Simulation summary

M'-holmium tantalate by r2SCAN meta-GGA -> shear modulus of elasticity 79 GPa, Young's modulus E 204 GPa
BiRu<sub>2</sub>O<sub>6</sub> (bismuth ruthenium oxide) (P-31m) by r2SCAN+rVV10 -> shear modulus of elasticity 63 GPa, Young's modulus E 167 GPa
La2Ni2Se (Cmmm) by r2SCAN meta-GGA -> shear modulus of elasticity 20 GPa, Young's modulus E 54 GPa
Sm3Sc(HO2)(SeO4)4(OH)3·4H2O (P1) by r2SCAN+rVV10 -> shear modulus of elasticity 27 GPa, Young's modulus E 70 GPa
Na<sub>2</sub>Ba<sub>4</sub>O<sub>5</sub> (sodium barium oxide) (P-1) by r2SCAN+rVV10 -> shear modulus of elasticity 28 GPa, Young's modulus E 74 GPa
trirutile zinc tantalate by r2SCAN meta-GGA -> shear modulus of elasticity 91 GPa, Young's modulus E 237 GPa
VIrSi (F-43m) by r2SCAN meta-GGA -> shear modulus of elasticity 89 GPa, Young's modulus E 234 GPa
AlHfTe<sub>2</sub> (aluminum hafnium telluride) (P-3m1) by r2SCAN meta-GGA -> shear modulus of elasticity 24 GPa, Young's modulus E 58 GPa
Li<sub>7</sub>NbO<sub>6</sub> (lithium niobium oxide) (R3) by r2SCAN meta-GGA -> shear modulus of elasticity 62 GPa, Young's modulus E 156 GPa
TaMoC (tantalum molybdenum carbide) (P-3m1) by DFT (PBEsol) -> shear modulus of elasticity 152 GPa, Young's modulus E 387 GPa
TaAlCaSrO<sub>6</sub> (Pc) by r2SCAN meta-GGA -> shear modulus of elasticity 106 GPa, Young's modulus E 268 GPa
CdBe<sub>2</sub>S<sub>3</sub> (cadmium beryllium sulfide) (Cmc2<sub>1</sub>) by r2SCAN meta-GGA -> shear modulus of elasticity 43 GPa, Young's modulus E 110 GPa